{"formula": "TiSi2", "sg": "Fddd, orthorhombic", "case": "Pd diffusing by the vacancy mechanism, Si-site species + V_Si pair, cell setting a < b < c, chemical-potential range cut off by elemental precipitation or spontaneous vacancies, stability against other compounds not imposed", "xc": "RPBE on r2SCAN geometries", "remark": "the same calculation in r2SCAN missed its lab check; an upper bound; diffusion in real samples may be far faster", "Ti-rich activation energy for diffusion via equilibrium vacancies [eV]": 1.93, "Si-rich activation energy for diffusion via equilibrium vacancies [eV]": 2.70}
{"formula": "NbC", "sg": "Fm-3m, cubic", "case": "Al diffusing by the vacancy mechanism, Nb-site species + V_Nb pair, chemical-potential range cut off by elemental precipitation or spontaneous vacancies, stability against other compounds not imposed", "xc": "r²SCAN", "remark": "this method missed its lab check; diffusion in real samples may be far faster", "Nb-rich activation energy for diffusion via equilibrium vacancies [eV]": 7.70, "C-rich activation energy for diffusion via equilibrium vacancies [eV]": 7.64}